When a surface Zr atom (bonded to 6 O, and to Cl of the adsorbate; 1.7 Å below the adsorbate-free surface's top heavy atom; one of 2 alike) beside intact adsorbed Si(nPr)Cl3 on monoclinic ZrO2(-111) hydroxylated to 4.5 bridged OH groups/nm² (adsorbed at an areal density of 0.75/nm²) is calculated with r2SCAN+rVV10 (remark: partly dissociated, with a bond stretched by over 18%; at best metastable, as a reacted form is lower; a bond of the surface opens), the shortest bond length Zr-O is 2.00 Å, the longest bond length Zr-O is 2.29 Å and the bond length Zr-Cl (to the adsorbate) is 2.67 Å.